Computed values

r2SCAN+rVV10 gives RbSbS2 (C2/c) a mass density of 3.56 g cm⁻³, an E_compound − E_competing phases of 15 meV/atom and a cohesion energy of 3.30 eV/atom.
r2SCAN, averaged at 300 K predicts that InSnSeCl (Pmn2₁, orthorhombic) has a direction-averaged hole mass of 0.31 m0.
r2SCAN+rVV10 predicts that 2H-LiNbS₂ has a hole effective mass in the heaviest direction of 0.63 m0, a separation ΔE between the top valence band and the next lower band at the hole band edge of 1.01 eV, a minimum CB to CB+1 separation ΔE_min around the CBM of 0.48 eV, a closest approach in energy of the top valence band to the next lower band around the VBM of 0.67 eV, an energy of the lowest opposite-spin conduction state above the conduction band minimum of 0.00 eV and an energy separation between the VBM and the opposite-spin valence band edge of 0.00 eV.
r²SCAN gives BaGa2SiSe6 (P1) (remark: without LO-TO splitting) a highest-frequency Γ mode without LO–TO splitting of 435 cm-1.
HSE predicts that KMgRhF₆ (P312, trigonal) has a calculated band gap Eg of 4.61 eV.
r²SCAN gives potassium tetrachloroborate (Pnma, orthorhombic) a calculated band gap Eg of 6.16 eV.
r2SCAN+rVV10, averaged at 300 K gives Tl₂IBr (Amm2, orthorhombic) a direction-averaged hole mass of 0.53 m0.
r2SCAN, from the optical spectrum predicts that Pb₃Zn₁₇S₁₇ (P3m1, trigonal) (wavelength: 555, thickness: 200) has a Drude plasma energy ħω_p of 2.14 eV.
r²SCAN predicts that KAl(SO4)2 (R-3) (remark: without LO-TO splitting) has a highest-frequency Γ mode without LO–TO splitting of 1299 cm-1.
HSE gives Ba₂PbO₃ (Cm, monoclinic) a calculated smallest valence-to-conduction band separation at the same k-point of 3.70 eV.
HSE gives Li₂SnGeS₄ (I4̄2m, tetragonal) a calculated band gap Eg of 2.36 eV.
r2SCAN+rVV10 predicts that K₂MgSnI₆ (P312, trigonal) has a pressure coefficient of the mean refractive index of 82.06 10⁻³ per GPa, a maximum stress-optic constant C of 43.44 per TPa, a maximum M2 (longitudinal acoustic mode) of 314 10⁻¹⁵ s³/kg and a max. Brillouin FOM (n⁷p²/ρv) of 798.7 10⁻⁹ m² s/kg.
r²SCAN gives NbWO5(OH) (P1) a mass density of 5.49 g cm⁻³, an E_compound − E_competing phases of 23 meV/atom and a cohesion energy of 6.06 eV/atom.
r²SCAN predicts that Li₂CuSiP (Pmm2, orthorhombic) has a formation energy of 0.06 eV/atom.
r²SCAN gives Sc₃As₂S (Immm, orthorhombic) a calculated band gap Eg of 0.00 eV.
DD-RSH-CAM gives Li₂MgO₂ (P3̄m1, trigonal) a calculated band gap Eg of 9.06 eV.
r²SCAN predicts that Na₂Pd₄TlIn (P4/mmm, tetragonal) has a net spin moment of 0.00 Bohr magnetons per atom.
r2SCAN+rVV10, from the optical spectrum predicts that BaPtP (P6̄m2, hexagonal) has a Drude plasma energy ħω_p of 4.65 eV.
HSE predicts that NaAgWSe4 (I222) has a calculated band gap Eg of 1.41 eV.
a calculation of effective masses (r2SCAN on HSE06's structure, without spin-orbit coupling) predicts that PbTiO3 (R3m) has a ⟨mh*⟩ (r²SCAN) of 0.61 m0, an electron density-of-states effective mass of 5.15 m0, a lightest principal electron mass of 2.00 m0, a m*e along the heaviest axis of 2.28 m0, an energy of the next band above the CBM at the same k-point, relative to the CBM of 0.18 eV and a m*_DOS,h of 1.54 m0.
r2SCAN+D4 gives scandium oxyfluoride (R3̄m, rhombohedral) (remark: without LO-TO splitting) a highest-frequency Γ mode without LO–TO splitting of 535 cm-1.
linear response in PBEsol gives Ta₂W (I4/mmm, tetragonal) an electron-phonon coupling constant of 0.54.
HSE gives Hf(BO₃)F (Pmma, orthorhombic) a calculated smallest valence-to-conduction band separation at the same k-point of 6.20 eV, a mass density of 5.28 g cm⁻³ and an E_compound − E_competing phases of 7 meV/atom.
HSE gives potassium tin tribromide (R3̄, rhombohedral) a calculated band gap Eg of 3.74 eV.
HSE predicts that LiYC (P6̄m2, hexagonal) has a formation energy of 0.15 eV/atom.
r²SCAN gives LiGa₃O₂F₆ (P3̄m1, trigonal) a volume of 11.0 Å^3/atom.
r2SCAN+rVV10 gives BaCaAs₂O₇ (P1̄, triclinic) a net spin moment of 0.00 Bohr magnetons per atom.
r2SCAN, from the optical spectrum predicts that K₂Au (Fm3̄m, cubic) has a Drude plasma energy ħω_p of 2.21 eV.
r²SCAN predicts that V₂ReTc (Fm3̄m, cubic) has a net spin moment of 0.00 Bohr magnetons per atom.
r²SCAN gives Y₂(CO₃)₂(SO₄) (Fdd2, orthorhombic) a volume of 11.9 Å^3/atom.
r²SCAN gives scheelite-type lanthanum arsenate a highest zone-centre vibrational wavenumber excluding the longitudinal-optical (LO) shift of 829 cm-1, a position of the strongest Raman peak between 700 and 1400 cm⁻¹ of 829 cm-1, a scattering efficiency S of the strongest band at Raman shifts from 700 to 1400 cm⁻¹ of 187.6 10⁻⁹ per cm and steradian, a differential Raman cross-section per unit volume summed over all non-LO lines between 700 and 1400 cm⁻¹ of 288.9 10⁻⁹ per cm and steradian and a fraction of the full spectrum's integrated Raman intensity due to the strongest line from 700 to 1400 cm⁻¹ of 31 %.
r²SCAN predicts that tantalum oxyphosphate (Cc, monoclinic) has an εs of 54.7.